| Formula | Symmetry | Case | Theory | Remark | Result |
|---|---|---|---|---|---|
| Sn₃PbNi₂Eu | Pnma | - | PBE+U | - | a-axis length 18.82 Å; unit-cell edge length b 4.491 Å; c-axis length 7.326 Å |
| Cd₂BaP₂ | P3̄m1 | +0.5% equibiaxial strain in (112̄0) | PBEsol | doubtful | electron effective mass 0.07 mₑ |
| ordered HgS₀.₈Se₀.₂ | Cm | - | Stillinger-Weber (force field) | - | cell volume per atom 26 A^3/atom |
| Na3Fe2F7 | I4/mmm | - | PBE+U | - | maximum local spin moment 3.760 μ_B |